[PBEsol at r²SCAN's lattice] wurtzite gallium nitride (P6_3mc), phosphorus–iron complex (P_N–Fe_Ga), Cs-symmetric defect, net charge -1: mean separation of the defect's phosphorus atom from 3 neighbouring gallium atoms = 2.208 angstrom